Calculations on a (111)-oriented surface of cubic TiFeSb (#216) (terminated by Sb over Fe and, on the other side, terminated by Ti over Fe) with DFT (r2SCAN) yield a mean surface energy of 1.65 J/m² and a mean tensile surface stress averaged over directions of -0.1 N/m.